{"formula": "pristine Cu(111)", "case": "ordered monolayer of the carboxylic acid C7H5F9O2 (R-COOH → RCOO* + ½ H2, R = 1H,1H,2H,2H-perfluorohexyl), molecular coverage 3.64 nm⁻², 2 per periodic cell", "xc": "rev-vdW-DF2", "remark": "not checked against measurements", "monolayer formation energy per molecule from the uncoated substrate and the vapor (negative values favorable) [eV]": -0.99, "monolayer formation energy per unit area from the uncoated surface and the gas (negative if favourable) [eV/nm²]": -3.6, "WF of the uncoated surface [eV]": 5.05}
{"formula": "bare α-Al2O3(0001)", "case": "ordered monolayer of the thiol C6HF5S (R-SH → RS* + H*, R = pentafluorophenyl, H* on a surface anion), 3.41 molecules per nm², 2 per cell", "xc": "optB88-vdW on rev-vdW-DF2 geometries", "remark": "not checked against measurements", "monolayer formation energy per molecule from the uncoated substrate and the vapor (negative values favorable) [eV]": -2.12}
{"formula": "pristine Mo(110)", "case": "ordered monolayer of the phosphonic acid C18H39O3P (R-PO(OH)2 → RPO3* + H2, R = octadecyl), molecular coverage 3.58 nm⁻², 1 per periodic cell", "xc": "r2SCAN+rVV10 on rev-vdW-DF2 geometries", "remark": "not checked against measurements", "monolayer formation energy per molecule from the uncoated substrate and the vapor (negative values favorable) [eV]": -4.99, "WF of the uncoated surface [eV]": 4.76}